First-principles data

Ga2CuIr2CrTi2 (#115) by SevenNet-l3i5 (machine-learned potential) -> wavenumber of the lowest-lying optical phonon at the Brillouin zone centre (negative if imaginary) 55.80 cm-1
Ru3Ge (#225) by r2SCAN meta-GGA (remark: doubtful) -> wavenumber of the lowest-lying optical phonon at the Brillouin zone centre (negative if imaginary) 174.2 cm-1
Ba2Ca2AsBiS (#107) by MACE-MPA-0+D3(BJ) (machine-learned potential) -> wavenumber of the lowest-lying optical phonon at the Brillouin zone centre (negative if imaginary) 37.17 cm-1
PbH3BrClF (#62) by rVV10 -> wavenumber of the lowest-lying optical phonon at the Brillouin zone centre (negative if imaginary) 15.48 cm-1